Simulation summary

Within r2SCAN+rVV10, a free-standing (001) film of 4 cation layers cut from antipolar orthorhombic (Pbca) Hf0.5Zr0.5O2 (indexed on a 10.0 × 5.2 × 5.1 Å cell, Hf and Zr in alternate planes, bare) (remark: not checked against measurements) is found to have a surface energy γ (mean of both faces) of 2.1 J m⁻², an energy difference E − Em (m: bulk monoclinic P21/c phase) of 885.5 meV per cation, a relative energy of the parent bulk polymorph, referenced to bulk monoclinic P21/c of 22.0 meV per cation and a vacuum-level difference ΔE_vac between the two sides (absolute value) of 0.00 eV.
a freestanding HfO2 membrane with (110) faces and 3 cation layers, derived from the polar oIII polymorph (Pca2_1) (bare slab, polar direction along c) was studied in r2SCAN+rVV10 (remark: not checked against measurements; it may have no barrier to the lower form; only metastable), where its surface energy γ (mean of both faces) equals 2.3 J m⁻², its energy difference E − Em (m: bulk monoclinic P21/c phase) equals 1768.3 meV per cation, its energy relative to the most stable structure found for this film equals 226 meV per cation and its vacuum-level difference ΔE_vac between the two sides (absolute value) equals 0.02 eV.